At the ωB97M-V/SMD//B3LYP-D4 with no outer waters level, [Co(C2H7O7P2)(H2O)4]2+ (solvent: water) (octahedral, singlet, ligand bound by 2 phosphoryl O, protonated at alcohol O and phosphoryl O ×3; ligand, in any protonation state: 1-hydroxyethane-1,1-diphosphonate) shows a Co charge in Knizia's intrinsic atomic orbital scheme of 1.51 e, a summed intrinsic-atomic-orbital charge over the 1-hydroxyethane-1,1-diphosphonate ligand of -0.34 e, an average intrinsic atomic orbital (IAO) charge per coordinated water molecule of 0.21 e and an intrinsic atomic orbital (IAO) charge of the most positive hydrogen of 0.460 e.